Calculations on the (110) face of magnesium cyanamide (I-42d) (slab thickness = 15.8 Å) with DFT-HSE06 (remark: doubtful: the cells may differ in a second way, such as a distortion that only some of them made, so their differences needn't come from the stated change) yield an E_vac − E_CBM of 1.84 eV.

Calculations on LaYRu4 (F-43m) with PBEsol+DMFT yield a largest persistent d-electron local moment in the paramagnet of 0.197 μB and a largest instantaneous d-shell moment m_inst of 1.573 μB.